wurtzite GaN [#186], oxygen–vacancy complex (O$_{N}$–V$_{N}$), charge +1, spin 1/2, about Cs symmetry, nucleus: Ga with 2 N at 1.96 Å and 1 O at 2.10 Å, with the most spin by HSE06 (remark: the isotropic part lacks core polarization) → smallest-magnitude principal value of the ⁶⁹Ga hyperfine tensor 1746 MHz, ⁶⁹Ga A-tensor eigenvalue of intermediate magnitude 1754 MHz, principal value of A(⁶⁹Ga) with the greatest magnitude 1874 MHz
beta-Ga$_2$O$_3$ [#12], indium–oxygen complex (In$_{Ga}$–O$_{i}$), charge -1, spin 1/2, on the Ga site with 6 O at a mean 2.00 Å, about C1 symmetry, nucleus: Ga with 6 O at 1.85 to 2.10 Å, 3.36 Å from the atom with the most spin by HSE06 (remark: this charge is never the stable one; the isotropic part lacks core polarization) → smallest-magnitude principal value of the ⁶⁹Ga hyperfine tensor -25.8 MHz, ⁶⁹Ga A-tensor eigenvalue of intermediate magnitude -27.1 MHz, principal value of A(⁶⁹Ga) with the greatest magnitude -27.5 MHz
zinc-blende GaP [#216], nitrogen–hydrogen complex (N$_{P}$–H$_{i}$), charge 0, spin 1/2, about C3v symmetry, nucleus: Ga with 1 H at 2.12 Å and 3 P at 2.33 Å, with the most spin by HSE06 (remark: the isotropic part lacks core polarization) → smallest-magnitude principal value of the ⁶⁹Ga hyperfine tensor 1009 MHz, ⁶⁹Ga A-tensor eigenvalue of intermediate magnitude 1009 MHz, principal value of A(⁶⁹Ga) with the greatest magnitude 1338 MHz
zinc-blende GaAs, nitrogen–silicon complex (N$_{As}$–Si$_{Ga}$), charge 0, spin 1/2, about Cs symmetry, nucleus: Ga with 4 As at 2.45 to 2.48 Å, 6.7 Å from the atom with the most spin, mean of 2 alike by HSE06 (remark: this charge is never the stable one; probably depends on the cell's size; rough, as it's sensitive to the k-mesh; the isotropic part lacks core polarization) → smallest-magnitude principal value of the ⁶⁹Ga hyperfine tensor 102 MHz, ⁶⁹Ga A-tensor eigenvalue of intermediate magnitude 103 MHz, principal value of A(⁶⁹Ga) with the greatest magnitude 107 MHz